compound	case	functional	remark	result
chlorinated monoclinic HfO2(-111), with 2.3 terminal Cl and 6.9 bridging Cl per nm²	one impact of a neutral 25 eV Ar atom, incident along the normal, on a line that passes 0.48 Å from Cl 1.1 Å above the top and 1.72 Å from Hf 0.6 Å below the top, slab at 0 K, depths below the host's highest atom, negative above it	r²SCAN molecular dynamics	one trajectory, not a mean	distance from the projectile to its nearest atom (at 1.2 fs) 3.69 Å; distance from the projectile to its nearest atom (at 7.1 fs) 3.05 Å; distance from the projectile to its nearest atom (at 13 fs) 2.42 Å; distance from the projectile to its nearest atom (at 19.3 fs) 1.85 Å; distance from the projectile to its nearest atom (at 23.9 fs) 1.65 Å; distance from the projectile to its nearest atom (at 29.7 fs) 1.83 Å
noncrystalline SiO2 with a mixed termination of Me3SiO (2.1 per nm²) and OH (2.1 per nm²)	etch step (*O)3Si(OH) + HF(g) → (*O)3SiF + H2O(g) (HF replacing OH), at the Si that starts bonded to O at 1.60, O at 1.61, O at 1.62 and O at 1.65 Å, whose 1.62 Å bond breaks, 1.45 nm² cell	transition-state theory on rev-vdW-DF2//r²SCAN+rVV10	r2SCAN+rVV10 missed its lab check on barriers; one patch of a glass that a learned potential made; one site of one small amorphous model	log10 of the rate of crossing the barrier in s⁻¹ (from the gas at 1 Torr, per free site, 25 °C) -7.2; log10 of the rate of crossing the barrier in s⁻¹ (from the gas at 1 Torr, per free site, 250 °C) -3.2; log10 of the rate of crossing the barrier in s⁻¹ (from the gas at 1 Torr, per free site, 600 °C) -1.0; log10 of the rate constant of crossing the barrier in s⁻¹ (from the adsorbed state, 25 °C) -4.6; log10 of the rate constant of crossing the barrier in s⁻¹ (from the adsorbed state, 250 °C) 2.5; log10 of the rate constant of crossing the barrier in s⁻¹ (from the adsorbed state, 600 °C) 6.3
a-Si4O5N2	reaction Si-N + NH3 → Si-NH2 + H-N of one molecule with one Si-N bond, at one 1.81 Å bond picked for a low transition state, with the attacked Si bonded to 2 O and 2 N, and the leaving N to 3 Si at angles of 86° and 150° to the bond	r²SCAN+rVV10	this method missed its lab check on reaction energies; a learned potential made the glass	reaction energy (from the free gas and the empty glass, negative if favourable) -0.41 eV
the reaction CHNH2* → CNH2* + H* on Si-terminated IrSi(011) (axes b < a < c)	-	harmonic transition-state theory on r²SCAN+rVV10//rev-vdW-DF2	the same calculation in rev-vdW-DF2 missed its lab check on barriers	log10 of the forward rate constant in s⁻¹ (200 °C) 0.5; log10 of the forward rate constant in s⁻¹ (300 °C) 2.9; log10 of the forward rate constant in s⁻¹ (400 °C) 4.5; log10 of the backward rate constant in s⁻¹ (300 °C, per site at unit coverages) 3.3
amorphous ternary oxide containing indium and zinc in a mole ratio of 1 to 1	O atom (bonded to 1 In and 2 Zn at 1.86 to 2.02 Å), defect-free, quenched sample 1	DFT (r2SCAN)	such values missed their lab check; a learned potential made the glass	quadrupole coupling C_Q of ¹⁷O 4.14 MHz; field-gradient asymmetry η 0.62
amorphous indium gallium zinc oxide with an atomic ratio of In:Ga:Zn = 4:2:3	O atom (bonded to 2 In and 1 Zn; to 2 In and 2 Zn without the defect; 2.75 Å from the defect) at an O vacancy holding one H (charge +1; as H on metal; the missing O was bonded to 3 In; nearest metals In at 2.0 Å, In at 2.5 Å, Zn at 2.8 Å, In at 2.9 Å and In at 3.3 Å)	DFT (r2SCAN)	not checked against measurements; a learned potential made the glass; without the cell's charged background, about 0.2 eV higher per unit of positive charge; with the core hole its sign may differ	initial-state O 1s binding-energy shift (relative to its element's mean in the defect-free film) 0.02 eV; initial-state O 1s binding-energy shift (relative to the same atom without the defect) 0.10 eV
hydroxylated (-111) surface of monoclinic ZrO2, with 4.5 bridging OH groups per nm²	reaction O-H* + MoCp2H2 → O-MoH2(C5H5)* + CpH (MoCp2H2 = bis(cyclopentadienyl)dihydridomolybdenum), 1.33 nm² cell	rev-vdW-DF2//r²SCAN+rVV10	r2SCAN+rVV10 missed its lab check on barriers; includes a rearrangement of the surface	activation barrier (from the adsorbed state) 1.55 eV
Si(100)-2×1 saturated with coadsorbed NH2 and H (one pair per dimer, all NH2 on one side of the row)	reaction N-H* + GaMe3 → N-GaMe2* + CH4 (first ligand exchange), 1.18 nm² cell	r²SCAN+rVV10	its k-points omit Γ, so the gap may be too wide	lowest unoccupied level of the slab (after the step, with any gaseous product gone, relative to vacuum) -3.32 eV